[r²SCAN] ScHf2Rh3 (space group P4/mmm): absorption of a small sphere in water (400 to 700 nm) = 20 μm²/μm³, absorption of a small sphere in water (700 to 1350 nm) = 8.0 μm²/μm³
[r²SCAN] Ba2Zn5Si3 (space group P4mm): absorption of a small sphere in water (400 to 700 nm) = 12 μm²/μm³, absorption of a small sphere in water (700 to 1350 nm) = 5.8 μm²/μm³
[r²SCAN] La3Ni2Pt2Ge4 (space group Immm): absorption of a small sphere in water (400 to 700 nm) = 16 μm²/μm³, absorption of a small sphere in water (700 to 1350 nm) = 8.1 μm²/μm³
[r²SCAN] Ca2MgZn2 (space group Cmmm): absorption of a small sphere in water (400 to 700 nm) = 35 μm²/μm³, absorption of a small sphere in water (700 to 1350 nm) = 4.5 μm²/μm³
[r²SCAN] La2Ru2CP2 (space group C2/m): absorption of a small sphere in water (400 to 700 nm) = 15 μm²/μm³, absorption of a small sphere in water (700 to 1350 nm) = 5.0 μm²/μm³
[r²SCAN] Ru2WAl (space group Fm-3m): absorption of a small sphere in water (400 to 700 nm) = 4.6 μm²/μm³, absorption of a small sphere in water (700 to 1350 nm) = 4.2 μm²/μm³
[r²SCAN] Y2AgAu (space group P4/mmm): absorption of a small sphere in water (400 to 700 nm) = 32 μm²/μm³, absorption of a small sphere in water (700 to 1350 nm) = 6.9 μm²/μm³
[r²SCAN] MgPd3Zn3 (space group R-3m): absorption of a small sphere in water (400 to 700 nm) = 30 μm²/μm³, absorption of a small sphere in water (700 to 1350 nm) = 3.2 μm²/μm³
[r²SCAN] Sr2Au4Sn3Ge (space group P-4m2): absorption of a small sphere in water (400 to 700 nm) = 22 μm²/μm³, absorption of a small sphere in water (700 to 1350 nm) = 5.8 μm²/μm³
[r²SCAN] NbMo2Ge6 (space group C222): absorption of a small sphere in water (400 to 700 nm) = 7.5 μm²/μm³, absorption of a small sphere in water (700 to 1350 nm) = 2.4 μm²/μm³
[r²SCAN] Mg3Ag4Ga4 (space group C2/m): absorption of a small sphere in water (400 to 700 nm) = 10 μm²/μm³, absorption of a small sphere in water (700 to 1350 nm) = 3.4 μm²/μm³
[r²SCAN] In2Ga4Al (space group Cmmm): absorption of a small sphere in water (400 to 700 nm) = 2.3 μm²/μm³, absorption of a small sphere in water (700 to 1350 nm) = 0.65 μm²/μm³
[r2SCAN+rVV10] Ba3Ag4As4 (space group Immm): absorption of a small sphere in water (400 to 700 nm) = 8.9 μm²/μm³, absorption of a small sphere in water (700 to 1350 nm) = 3.2 μm²/μm³
[r²SCAN] Ti5TaIr6 (space group Immm): absorption of a small sphere in water (400 to 700 nm) = 8.0 μm²/μm³, absorption of a small sphere in water (700 to 1350 nm) = 3.3 μm²/μm³
[r²SCAN] CuMnS2 (space group Pmma): absorption of a small sphere in water (400 to 700 nm) = 17 μm²/μm³, absorption of a small sphere in water (700 to 1350 nm) = 11 μm²/μm³
[r²SCAN] Sr2Cu3Ga4Ge (space group P-4m2): absorption of a small sphere in water (400 to 700 nm) = 20 μm²/μm³, absorption of a small sphere in water (700 to 1350 nm) = 5.4 μm²/μm³
[r²SCAN] SrPdAl3 (space group Pnma): absorption of a small sphere in water (400 to 700 nm) = 16 μm²/μm³, absorption of a small sphere in water (700 to 1350 nm) = 6.4 μm²/μm³
[r²SCAN] SrAu2In2 (space group I4/mmm): absorption of a small sphere in water (400 to 700 nm) = 26 μm²/μm³, absorption of a small sphere in water (700 to 1350 nm) = 5.1 μm²/μm³
[r²SCAN] Sr2YZn4Si4 (space group Immm): absorption of a small sphere in water (400 to 700 nm) = 11 μm²/μm³, absorption of a small sphere in water (700 to 1350 nm) = 7.7 μm²/μm³
[r²SCAN] MoCr2MnAl2 (space group P4mm): absorption of a small sphere in water (400 to 700 nm) = 9.8 μm²/μm³, absorption of a small sphere in water (700 to 1350 nm) = 3.6 μm²/μm³
[r2SCAN+rVV10] Rb3Y2HfS6 (space group C2/m): absorption of a small sphere in water (400 to 700 nm) = 2.2 μm²/μm³, absorption of a small sphere in water (700 to 1350 nm) = 5.3 μm²/μm³
[r²SCAN] Ca3Zn2P4 (space group C2/m): absorption of a small sphere in water (400 to 700 nm) = 3.7 μm²/μm³, absorption of a small sphere in water (700 to 1350 nm) = 0.70 μm²/μm³
[r²SCAN] SrCaCuGe3 (space group Fmmm): absorption of a small sphere in water (400 to 700 nm) = 11 μm²/μm³, absorption of a small sphere in water (700 to 1350 nm) = 5.7 μm²/μm³
[r²SCAN] FeCo2AuN (space group P4/mmm): absorption of a small sphere in water (400 to 700 nm) = 14 μm²/μm³, absorption of a small sphere in water (700 to 1350 nm) = 5.9 μm²/μm³